{"formula": "ZrCl", "case": "sheet", "xc": "LDA", "density of states within about 0.2 eV of the Fermi energy [states/eV per atom]": 0.250}
{"formula": "Zr2TaNbN4", "sg": "#25", "xc": "LDA (VWN)", "density of states within about 0.2 eV of the Fermi energy [states/eV per atom]": 0.327}
{"formula": "InBP2", "sg": "P-4m2", "xc": "PBEsol", "density of states within about 0.2 eV of the Fermi energy [states/eV per atom]": 0.023, "modulus of rigidity (Hill average) [GPa]": 55.71, "Young's modulus E in the Hill approximation [GPa]": 141.1, "C11 [GPa]": 177.3, "C12 [GPa]": 39.21, "C13 [GPa]": 70.28}
{"formula": "Rb4CoAuC4", "sg": "#164", "xc": "r2SCAN", "density of states within about 0.2 eV of the Fermi energy [states/eV per atom]": 0.406, "spin polarization P close to the Fermi level [%]": -52.98, "maximum local spin moment [Bohr magnetons]": 0.991}
{"formula": "PrBi2O4I", "sg": "#123", "xc": "r2SCAN", "density of states within about 0.2 eV of the Fermi energy [states/eV per atom]": 0.288, "spin polarization P close to the Fermi level [%]": 94.30, "maximum local spin moment [Bohr magnetons]": 1.765}
{"formula": "Co2Pd", "sg": "#164", "xc": "PBEsol", "density of states within about 0.2 eV of the Fermi energy [states/eV per atom]": 0.812, "average electron speed at the Fermi level [10⁵ m/s]": 3.963, "spin polarization P close to the Fermi level [%]": -57.68, "maximum local spin moment [Bohr magnetons]": 1.775}
{"formula": "In2AlNAs2", "sg": "Imm2", "case": "+2.4% shear strain between [001] and [010]", "xc": "LDA", "density of states within about 0.2 eV of the Fermi energy [states/eV per atom]": 0.096, "strain energy E_s [meV atom⁻¹]": 1.530, "shear stress τ [GPa]": 0.983}
{"formula": "Fe2Pt3Pd3", "sg": "P-4m2", "case": "on the lattice of Fe2Pt3Ni3", "xc": "PBE", "density of states within about 0.2 eV of the Fermi energy [states/eV per atom]": 1.038, "spin polarization P close to the Fermi level [%]": -38.48, "maximum local spin moment [Bohr magnetons]": 3.106}
{"formula": "CaCuNiP2", "sg": "#119", "case": "on the lattice of CaAgNiP2", "xc": "PBEsol", "density of states within about 0.2 eV of the Fermi energy [states/eV per atom]": 0.299}
{"formula": "WN", "sg": "P63mc", "xc": "LDA (VWN)", "density of states within about 0.2 eV of the Fermi energy [states/eV per atom]": 0.689, "average electron speed at the Fermi level [10⁵ m/s]": 3.944}
{"formula": "Y2Re4SiGeC2", "sg": "#38", "xc": "PBE", "density of states within about 0.2 eV of the Fermi energy [states/eV per atom]": 0.458}
{"formula": "CaF2-type CoSi2", "xc": "LDA", "density of states within about 0.2 eV of the Fermi energy [states/eV per atom]": 0.331, "average electron speed at the Fermi level [10⁵ m/s]": 7.683}
{"formula": "WSiC2", "sg": "#156", "case": "+3% shear strain between [11-20] and [1-100]", "xc": "rVV10", "density of states within about 0.2 eV of the Fermi energy [states/eV per atom]": 0.392}
{"formula": "Sc3PbC", "sg": "#221", "case": "+0.75% biaxial strain in the (001) plane", "xc": "PBE", "density of states within about 0.2 eV of the Fermi energy [states/eV per atom]": 0.534, "strain energy E_s [meV atom⁻¹]": 1.484, "⟨σ_∥⟩ (tension positive) [GPa]": 1.685}
{"formula": "Al2MnCo", "sg": "#123", "xc": "PBE", "density of states within about 0.2 eV of the Fermi energy [states/eV per atom]": 0.434, "average electron speed at the Fermi level [10⁵ m/s]": 4.005, "spin polarization P close to the Fermi level [%]": -6.77, "maximum local spin moment [Bohr magnetons]": 2.266}
{"formula": "TaWMoP3", "sg": "R3", "xc": "r2SCAN", "density of states within about 0.2 eV of the Fermi energy [states/eV per atom]": 0.487}
{"formula": "CrMoN2", "sg": "P4/mmm", "xc": "WC", "density of states within about 0.2 eV of the Fermi energy [states/eV per atom]": 0.743, "average electron speed at the Fermi level [10⁵ m/s]": 3.659, "spin polarization P close to the Fermi level [%]": 10.41, "maximum local spin moment [Bohr magnetons]": 2.184}
{"formula": "InBi", "sg": "#129", "xc": "r²SCAN+rVV10", "remark": "doubtful", "density of states within about 0.2 eV of the Fermi energy [states/eV per atom]": 0.223}
{"formula": "Ni3Pd3Sn2", "sg": "Pmm2", "case": "on the lattice of Ni3Cu3Sn2", "xc": "r2SCAN", "density of states within about 0.2 eV of the Fermi energy [states/eV per atom]": 0.451}
{"formula": "SnGe5", "sg": "Imm2", "case": "+1.6% biaxial strain in the (100) plane", "xc": "rev-vdW-DF2", "density of states within about 0.2 eV of the Fermi energy [states/eV per atom]": 0.072, "strain energy E_s [meV atom⁻¹]": 4.616, "⟨σ_∥⟩ (tension positive) [GPa]": 1.738}
{"formula": "TiN", "sg": "#225", "case": "on the lattice of HfN", "expt.": "unstrained TiN (NaCl type, Fm-3m): Young's modulus 390 GPa; unstrained TiN (cubic, Fm-3m): shear modulus 192 GPa", "xc": "PBE", "density of states within about 0.2 eV of the Fermi energy [states/eV per atom]": 0.572, "average electron speed at the Fermi level [10⁵ m/s]": 5.575, "modulus of rigidity (Hill average) [GPa]": 95.16, "Young's modulus E in the Hill approximation [GPa]": 219.9, "C11 [GPa]": 188.2, "C12 [GPa]": 65.51}
{"formula": "Mo3TiN4", "sg": "#166", "xc": "PBEsol", "density of states within about 0.2 eV of the Fermi energy [states/eV per atom]": 0.550}
{"formula": "V3Mn3Ga2N2", "sg": "P-4m2", "case": "-1.5% biaxial strain in the (110) plane", "xc": "vdW-DF-cx", "density of states within about 0.2 eV of the Fermi energy [states/eV per atom]": 0.846, "spin polarization P close to the Fermi level [%]": -3.39, "maximum local spin moment [Bohr magnetons]": 1.972}
{"formula": "ordered Sn0.1Si0.4Ge0.5", "sg": "#160", "case": "-1.5% biaxial strain in the (10-10) plane, other dimensions held", "xc": "GFN1-xTB (tight binding)", "density of states within about 0.2 eV of the Fermi energy [states/eV per atom]": 0.058, "strain energy E_s [meV atom⁻¹]": 6.088, "⟨σ_∥⟩ (tension positive) [GPa]": -2.751}
{"formula": "D022 NbGa3", "xc": "PBE", "density of states within about 0.2 eV of the Fermi energy [states/eV per atom]": 0.165, "average electron speed at the Fermi level [10⁵ m/s]": 3.345, "orientationally averaged unscreened plasma frequency [eV]": 2.147, "in-plane Drude plasma frequency [eV]": 2.041, "free-carrier plasma energy in the c direction [eV]": 2.345, "product of resistivity and electron mean free path, averaged over directions [10⁻¹⁶ Ω m²]": 47.98}
{"formula": "L10 MnGa", "sg": "#123", "xc": "PBEsol", "density of states within about 0.2 eV of the Fermi energy [states/eV per atom]": 0.464, "average electron speed at the Fermi level [10⁵ m/s]": 5.217, "spin polarization P close to the Fermi level [%]": -25.65, "maximum local spin moment [Bohr magnetons]": 2.429}
{"formula": "B2 NiAl", "sg": "Pm-3m", "case": "+0.75% biaxial strain in the (111) plane", "xc": "rSCAN", "density of states within about 0.2 eV of the Fermi energy [states/eV per atom]": 0.400, "average electron speed at the Fermi level [10⁵ m/s]": 7.264, "strain energy E_s [meV atom⁻¹]": 1.680, "⟨σ_∥⟩ (tension positive) [GPa]": 3.158}
{"formula": "MoReS4", "sg": "#187", "xc": "vdW-DF", "density of states within about 0.2 eV of the Fermi energy [states/eV per atom]": 0.547, "spin polarization P close to the Fermi level [%]": 15.92, "maximum local spin moment [Bohr magnetons]": 0.390}
{"formula": "TiNbN2", "sg": "#12", "case": "-1.5% uniaxial strain along [010]", "xc": "AM05", "density of states within about 0.2 eV of the Fermi energy [states/eV per atom]": 0.419, "strain energy E_s [meV atom⁻¹]": 2.761, "applied uniaxial stress (σ > 0 for tension) [GPa]": -5.684}
{"formula": "BaCaVO4", "sg": "#107", "case": "+3% biaxial strain in the (100) plane", "xc": "PBEsol", "remark": "doubtful: the k-mesh, or the interpolation on it, may be too coarse", "density of states within about 0.2 eV of the Fermi energy [states/eV per atom]": 0.406}
{"formula": "Mn5FeSn2", "sg": "#38", "xc": "AM05", "density of states within about 0.2 eV of the Fermi energy [states/eV per atom]": 0.880, "spin polarization P close to the Fermi level [%]": 27.43, "maximum local spin moment [Bohr magnetons]": 1.719}
{"formula": "Mn2NiHgAl4", "sg": "#47", "xc": "WC", "density of states within about 0.2 eV of the Fermi energy [states/eV per atom]": 0.490, "spin polarization P close to the Fermi level [%]": -5.53, "maximum local spin moment [Bohr magnetons]": 2.454}